Crystal & Symmetry & System & Theory & Remark & Isotropic part of the ²⁵Mg hyperfine tensor [MHz] & Dipolar hyperfine constant b(²⁵Mg) with A∥ = a + 2b [MHz] \\
\hline
periclase (MgO) & - & carbon-for-oxygen substitution, charge +3, spin 1/2, about Cs symmetry, nucleus: Mg with 5 O at 1.88 to 2.32 Å and 1 C at 1.97 Å, 1.97 Å from the atom with the most spin & PBEsol on HSE06 geometries & this charge is never the stable one; the isotropic part lacks core polarization & -28.1 & -3.09 \\
α-Al2O3 & R-3c & magnesium-for-aluminum substitution complexed with an aluminum vacancy, charge -1, spin 1/2, about C1 symmetry, nucleus: Mg with 5 O at 1.90 to 2.07 Å, part of the defect, 3.74 Å from the atom with the most spin & r2SCAN on HSE06 geometries & the ground state is unsure; the isotropic part lacks core polarization & 0.10 & -0.07 \\
β-Si3N4 & P63/m & Mg on Si's site next to a vacancy of N, charge -2, spin 1/2, on the N site with 3 Si at a mean 1.73 Å, about Cs symmetry, nucleus: Mg with 3 N at 1.99 to 2.00 Å, part of the defect, 2.72 Å from the atom with the most spin & r2SCAN on HSE06 geometries & the isotropic part lacks core polarization & 1.16 & -1.14 \\
alpha-GaN & - & magnesium-for-gallium substitution, charge 0, spin 1/2, about C1 symmetry, nucleus: Mg with 4 N at 2.03 to 2.05 Å, part of the defect, 2.05 Å from the atom with the most spin & DD-PBE0 on HSE06 geometries & may not be the lowest state of this charge; the cell is far too small for this state; the isotropic part lacks core polarization & 1.94 & -0.18 \\
bixbyite In2O3 & Ia-3 & magnesium-for-indium substitution complexed with an indium vacancy, charge 0, spin 1, on the In site with 6 O at a mean 2.18 Å and the In site with 6 O at a mean 2.19 Å, about C1 symmetry, nucleus: Mg with 5 O at 2.00 to 2.16 Å, part of the defect, 2.84 Å from the atom with the most spin & r2SCAN on HSE06 geometries & the isotropic part lacks core polarization & 0.15 & -0.14 \\
GaInO4Zn & P2/m & magnesium-for-zinc substitution complexed with an oxygen self-interstitial, Ga and Zn ordered in rows, charge +1, spin 1/2, about Cs symmetry, nucleus: Mg with 6 O at 1.97 to 2.13 Å, part of the defect, 2.12 Å from the atom with the most spin & PBEsol on HSE06 geometries & the isotropic part lacks core polarization & 2.00 & -0.23 \\
alpha-quartz O2Si & - & magnesium-for-silicon substitution complexed with an interstitial fluorine atom, charge -2, spin 1/2, about C1 symmetry, nucleus: Mg with 4 O at 1.89 to 2.19 Å and 1 F at 2.09 Å, part of the defect, 2.19 Å from the atom with the most spin & r2SCAN on HSE06 geometries & the isotropic part lacks core polarization & 1.33 & -0.50 \\
monoclinic HfO2 & - & magnesium-for-hafnium substitution, charge -1, spin 1/2, about C1 symmetry, nucleus: Mg with 6 O at 2.02 to 2.25 Å, part of the defect, 2.17 Å from the atom with the most spin & DD-PBE0 on HSE06 geometries & this charge is never the stable one; the isotropic part lacks core polarization & 1.95 & -0.25 \\